At the r2SCAN+rVV10 level, an F atom (bonded to C; one of 2 alike) of intact adsorbed CHF3 on bare (0001) β-Si3N4 (surface coverage 0.67 nm⁻²) (remark: the surface is metastable, as it has a lower form; at best metastable, as a reacted form is lower) shows a bond length d(F-C) of 1.29 angstrom and a height above the topmost non-hydrogen atom of the adsorbate-free surface of 2.5 angstrom.
According to r2SCAN+rVV10, an F atom (bonded to C, and to Mo of the surface; one of 2 alike) of intact adsorbed CF3 on clean Mo(110) surface (surface coverage 0.89 nm⁻²) has a bond length d(F-C) of 1.44 angstrom, a bond length between adsorbate F and surface Mo of 2.36 angstrom and a height above the topmost non-hydrogen atom of the adsorbate-free surface of 2.3 angstrom.